{"formula": "pair of neutral Si and Ti atoms in vacuum", "case": "lowest electronic state found, relative to the separated-atom limit", "xc": "scalar-relativistic r2SCAN", "remark": "not checked against measurements; r2SCAN's free Ti atom has a configuration that isn't the lowest in CCSD(T)", "E_int at R = 0.8 Å [eV]": 175.8, "E_int at R = 0.9 Å [eV]": 112.5, "E_int at R = 1 Å [eV]": 70.14, "E_int at R = 1.1 Å [eV]": 43.30, "E_int at R = 1.2 Å [eV]": 26.88, "E_int at R = 1.3 Å [eV]": 16.81}
{"formula": "an isolated pair of neutral Cl and Tl atoms", "case": "lowest electronic state found, relative to the separate atoms", "xc": "scalar-relativistic LDA", "remark": "not checked against measurements", "E_int at R = 0.7 Å [eV]": 653.6, "E_int at R = 0.8 Å [eV]": 393.1, "E_int at R = 0.9 Å [eV]": 242.2}